Al$_{3}$O$_{3}$N in the amorphous state, one Ne atom, at one cell's bottleneck, centred 1.84 Å from the nearest atom of the undisturbed glass, closest contact Ne to Al 2.04 Å by r²SCAN on r²SCAN+rVV10 geometries (remark: not checked against measurements; a learned potential made the glass; bonds of the glass change; what the saddle joins is unconfirmed; the barrier is only a lower bound for its path) → barrier to permeation (highest point of the easiest path through the glass, relative to the free gas) 3.05 eV, barrier to diffusion (highest point of the easiest path through the glass, relative to the lowest site) 2.30 eV
ZrSiO$_{4}$ in the amorphous state, one Ar atom, at one cell's bottleneck, in a ring of 3 Zr, 3 Si and 6 O atoms, centred 0.77 Å from the nearest atom of the undisturbed glass, closest contact Ar to O 2.54 Å by rev-vdW-DF2 on r²SCAN+rVV10 geometries (remark: not checked against measurements; a learned potential made the glass; bonds of the glass change) → barrier to permeation (highest point of the easiest path through the glass, relative to the free gas) 4.04 eV, barrier to diffusion (highest point of the easiest path through the glass, relative to the lowest site) 3.42 eV
GeO$_{2}$ in the amorphous state, one H2O molecule, at one cell's bottleneck, centred 2.72 Å from the nearest atom of the undisturbed glass, closest contact H to O 1.99 Å by r²SCAN+rVV10 (remark: not checked against measurements; a learned potential made the glass; what the saddle joins is unconfirmed; one of the path's saddles is unconfirmed, so the barrier may be too low; a lower path may be missing) → barrier to permeation (highest point of the easiest path through the glass, relative to the free gas) -0.28 eV, barrier to diffusion (highest point of the easiest path through the glass, relative to the lowest site) 0.73 eV, zero-point correction to the barrier to permeation 0.06 eV
Zr$_{2}$Al$_{2}$O$_{7}$ in the amorphous state, one H2 molecule, at one cell's bottleneck, centred 1.3 Å from the nearest atom of the undisturbed glass, closest contact H to O 1.61 Å by r²SCAN+rVV10 (remark: not checked against measurements; a learned potential made the glass; bonds of the glass change; for the intact gas, which may also react with the glass; the gas reacts beyond the saddle) → barrier to permeation (highest point of the easiest path through the glass, relative to the free gas) 2.30 eV, barrier to diffusion (highest point of the easiest path through the glass, relative to the lowest site) 1.72 eV, zero-point correction to the barrier to permeation 0.21 eV
amorphous TiSi2O6, one HCl molecule, at one cell's bottleneck, in a ring of 2 Ti, 4 Si and 6 O atoms, centred 1.8 Å from the nearest atom of the undisturbed glass, closest contact H to O 2.14 Å by r²SCAN on r²SCAN+rVV10 geometries (remark: not checked against measurements; a learned potential made the glass; for the intact gas, which may also react with the glass) → barrier to permeation (highest point of the easiest path through the glass, relative to the free gas) 1.70 eV
CaMgSi$_{2}$O$_{6}$ in the amorphous state, one H2 molecule, at one cell's bottleneck, in a ring of 1 Ca, 2 Mg, 2 Si and 5 O atoms, centred 1.73 Å from the nearest atom of the undisturbed glass, closest contact H to O 1.81 Å by rev-vdW-DF2 on r²SCAN+rVV10 geometries (remark: not checked against measurements; a learned potential made the glass) → barrier to permeation (highest point of the easiest path through the glass, relative to the free gas) 1.45 eV, barrier to diffusion (highest point of the easiest path through the glass, relative to the lowest site) 1.38 eV
densified SiO$_{2}$ glass, one HF molecule, at one cell's bottleneck, in a ring of 9 Si and 9 O atoms, centred 1.9 Å from the nearest atom of the undisturbed glass, closest contact H to O 1.55 Å by r²SCAN+rVV10 (remark: not checked against measurements; the glass is a bond-switching model; a lower path may be missing) → barrier to permeation (highest point of the easiest path through the glass, relative to the free gas) 0.53 eV, barrier to diffusion (highest point of the easiest path through the glass, relative to the lowest site) 0.99 eV, zero-point correction to the barrier to permeation 0.09 eV
amorphous In2O3, one H2 molecule by r²SCAN+rVV10 (remark: not checked against measurements; a learned potential made the glass; for the intact gas, which may also react with the glass; in some cells a lower path may be missing, or the barrier is only a lower bound for its path) → barrier to permeation (highest point of the easiest path through the glass, relative to the free gas, median over 5 cells) 2.04 eV, barrier to permeation with zero-point energy (highest point of the easiest path through the glass, relative to the free gas, median over 5 cells) 2.20 eV, barrier to diffusion (highest point of the easiest path through the glass, relative to the lowest site, median over 5 cells) 1.86 eV, barrier to diffusion with zero-point energy (highest point of the easiest path through the glass, relative to the lowest site, median over 5 cells) 1.90 eV
hydrogenated amorphous silicon carbide (SiC:H) with 42% H (modelled as Si40C44H60), one NO molecule, at one cell's bottleneck, centred 1.84 Å from the nearest atom of the undisturbed glass, closest contact N to H 1.84 Å by r²SCAN on r²SCAN+rVV10 geometries (remark: not checked against measurements; the glass is a bond-switching model; the search can miss sites where the gas takes an electron or reacts; for the intact gas, which may also react with the glass) → barrier to permeation (highest point of the easiest path through the glass, relative to the free gas) 1.59 eV, barrier to diffusion (highest point of the easiest path through the glass, relative to the lowest site) 1.72 eV
GeSe in the amorphous state, one H2O molecule, at one cell's bottleneck, centred 1.98 Å from the nearest atom of the undisturbed glass, closest contact H to Se 2.06 Å by rev-vdW-DF2 on r²SCAN+rVV10 geometries (remark: not checked against measurements; a learned potential made the glass; a lower path may be missing) → barrier to permeation (highest point of the easiest path through the glass, relative to the free gas) 0.66 eV, barrier to diffusion (highest point of the easiest path through the glass, relative to the lowest site) 1.03 eV
TiO$_{2}$ in the amorphous state, one N2 molecule, at one cell's bottleneck, in a ring of 5 Ti and 5 O atoms, centred 1.59 Å from the nearest atom of the undisturbed glass, closest contact N to O 2.25 Å by PBE0-D3(BJ) on r²SCAN+rVV10 geometries (remark: not checked against measurements; a learned potential made the glass; bonds of the glass change) → barrier to permeation (highest point of the easiest path through the glass, relative to the free gas) 3.41 eV, barrier to diffusion (highest point of the easiest path through the glass, relative to the lowest site) 3.10 eV
amorphous hydrogenated silicon-rich nitride (SiN:H) with 13 atomic percent hydrogen (simulation cell Si$_{52}$N$_{56}$H$_{16}$), one N2 molecule, at one cell's bottleneck, in a ring of 8 Si and 6 N atoms, centred 1.22 Å from the nearest atom of the undisturbed glass, closest contact N to H 2.03 Å by rev-vdW-DF2 on r²SCAN+rVV10 geometries (remark: not checked against measurements; the glass is a bond-switching model; for the intact gas, which may also react with the glass) → barrier to permeation (highest point of the easiest path through the glass, relative to the free gas) 3.10 eV, barrier to diffusion (highest point of the easiest path through the glass, relative to the lowest site) 3.06 eV
amorphous Sc2O3, one Ne atom, at one cell's bottleneck, in a ring of 5 Sc and 5 O atoms, centred 1.52 Å from the nearest atom of the undisturbed glass, closest contact Ne to Sc 2.18 Å by rev-vdW-DF2 on r²SCAN+rVV10 geometries (remark: not checked against measurements; a learned potential made the glass; bonds of the glass change; one of the path's saddles is unconfirmed, so the barrier may be too low; a lower path may be missing) → barrier to permeation (highest point of the easiest path through the glass, relative to the free gas) 2.74 eV, barrier to diffusion (highest point of the easiest path through the glass, relative to the lowest site) 2.30 eV
amorphous Si$_{44}$O$_{66}$ (SiOₓ, x = 1.5), one NH3 molecule, at one cell's bottleneck, in a ring of 10 Si and 4 O atoms, centred 1.7 Å from the nearest atom of the undisturbed glass, closest contact H to O 1.98 Å by rev-vdW-DF2 on r²SCAN+rVV10 geometries (remark: not checked against measurements; the glass is a bond-switching model; for the intact gas, which may also react with the glass; a lower path may be missing) → barrier to permeation (highest point of the easiest path through the glass, relative to the free gas) 0.68 eV, barrier to diffusion (highest point of the easiest path through the glass, relative to the lowest site) 1.35 eV
GeS$_{2}$ in the amorphous state, one Ne atom, at one cell's bottleneck, centred 2.39 Å from the nearest atom of the undisturbed glass, closest contact Ne to S 2.75 Å by r²SCAN+rVV10 (remark: not checked against measurements; a learned potential made the glass; the barrier is only a lower bound for its path; the top is approximate, as no saddle converged) → barrier to permeation (highest point of the easiest path through the glass, relative to the free gas) 0.20 eV, barrier to diffusion (highest point of the easiest path through the glass, relative to the lowest site) 0.30 eV, zero-point correction to the barrier to permeation 0.02 eV
Na$_{2}$Si$_{2}$O$_{5}$ in the amorphous state, one N2 molecule, at one cell's bottleneck, in a ring of 4 Na, 3 Si and 7 O atoms, centred 1.28 Å from the nearest atom of the undisturbed glass, closest contact N to Na 2.48 Å by r²SCAN on r²SCAN+rVV10 geometries (remark: not checked against measurements; a learned potential made the glass; bonds of the glass change; a lower path may be missing) → barrier to permeation (highest point of the easiest path through the glass, relative to the free gas) 1.69 eV, barrier to diffusion (highest point of the easiest path through the glass, relative to the lowest site) 1.48 eV